Calculations on S diffusing interstitially in orthorhombic ZrSi2 (space group Cmcm) (at the energy minimum S displaces one Si atom and sits on its lattice site) with RPBE on rescaled r2SCAN geometries (remark: not checked against measurements) yield an activation energy for migration in the (010) plane neglecting zero-point energy of 1.02 eV and a diffusion barrier in the (010) plane with r2SCAN zero-point correction of 1.01 eV.